Calculated properties

We ran TASK on Mg_Ga with added H near the a-HfO$_2$/a-InGa$_3$Zn$_2$O$_8$ interface (2.9 Å into the amorphous InGa3Zn2O8 from interface 1) (remark: one site in one model; a metastable level in HSE06; the same calculation in HSE06 missed its lab check) and found that its transition level above valence band of amorphous InGa3Zn2O8 (+2/+1) is 0.01 eV and its transition level above valence band of amorphous InGa3Zn2O8 (+1/0) is 0.48 eV.
We ran TASK on an O vacancy decorated with NH near the interface of amorphous Al$_2$O$_3$ on amorphous InGa$_3$Zn$_2$O$_8$ (0.7 Å into the amorphous Al2O3 from interface 1) (remark: one site in one model; one charge is only metastable; the glass itself may hold the carrier; includes a wider rearrangement of the stack; the same calculation in HSE06 missed its lab check) and found that its transition level above valence band of amorphous InGa3Zn2O8 (+1/0) is -0.50 eV.